Simulation summary

Ce₂ZrO₆ (cerium zirconium oxide) (No. 164) was studied in PBEsol0, where its calculated lowest direct bandgap equals 4.217 eV.

Mn₂Ga₂Ge (manganese gallium germanide) (No. 116) was studied in PBE, where its magnetic moment equals 0.77 μ_B/atom.